Calculated properties

Task: estimate the HSE06 on r²SCAN geometries result for the F-43m phase of ZnSe with In-for-Zn substitution at 6.25% of the Zn positions (doping level 1.4×10²¹ cm⁻³) (periodic array of neutral dopants, at the undoped r2SCAN lattice, no spin-orbit coupling) (remark: not checked against measurements; a negative gap means that bands overlap; its carriers are neither clearly free nor bound).
Answer: computed E_LUMO − E_HOMO of the doped cell over the sampled k-points -0.272 eV